First-principles data

crystal	symmetry	system	method	result
LiAg2TaTe4	P-42m	-	r²SCAN+rVV10	computed minimum vertical gap of the isolated monolayer minus its band gap 0.00 eV; monolayer ionization potential 5.04 eV; work function difference ΔΦ between the two faces of a free-standing layer 0.00 eV; computed band gap increase from bulk to freestanding monolayer 0.40 eV; isolated-layer net areal moment density m/A 0 μB per nm²
Ra2SnO4	I4/mmm	-	PBEsol, harmonic	lowest Γ-point optical phonon frequency (PBEsol, negative if imaginary) 70 1/cm; highest Γ-point phonon frequency without LO-TO splitting (PBEsol) 550 1/cm; min ω_ph(q) over cell-doubling q (PBEsol, < 0 if imaginary) 37 1/cm; GGA-PBEsol frequency of the leading phonon instability (negative, 0 if absent) 0 1/cm; maximum lattice vibrational frequency at the PBEsol level 657 1/cm; average phonon wavenumber in GGA-PBEsol 244 1/cm
PbMgF6 (lead magnesium fluoride)	#148	-	DFT (r2SCAN)	ρ_calc 5.22 g cm⁻³; decomposition energy (negative if stable) -46 meV/atom; E_coh 3.98 eV atom⁻¹
Zr-Fe-Rh compound ZrFeRh2	#225	-	DFT (r2SCAN)	ρ_calc 9.50 g cm⁻³; decomposition energy (negative if stable) 133 meV/atom; E_coh 5.81 eV atom⁻¹; N(E_F) 1.01 per eV per atom
CdGa4As4S	#160	-	DFT (r2SCAN)	cell volume per atom 23.2 A^3/atom
Cd3MnS4 (cadmium manganese sulfide)	#156	-	DFT (r2SCAN)	cell volume per atom 24.4 A^3/atom
Lu7P3S6	#162	-	DFT (r2SCAN)	cell volume per atom 22.9 A^3/atom
K2Ag3InTe4 (potassium silver indium telluride)	#132	element: K	a learned potential, harmonic, on a structure that the potential relaxed and DFT didn't	lowest Γ-point optical phonon frequency from a machine-learned potential (negative if imaginary) 15 1/cm; highest Γ-point phonon frequency without LO-TO splitting (machine-learning potential) 175 1/cm; lowest phonon frequency at cell-doubling wavevectors from a machine-learning potential (negative if imaginary) 8 1/cm; most negative phonon frequency (MLIP, 0 if no imaginary modes) 0 1/cm; highest phonon frequency from a machine-learned interatomic potential 175 1/cm; average vibrational frequency calculated with a machine-learned force field 85 1/cm